Calculated properties

At the r2SCAN level, CaPd5Sb2 [Immm] shows a worst-axis resistivity scaling figure of merit ρ0 × λ of 21.5 ×10⁻¹⁶ Ω m².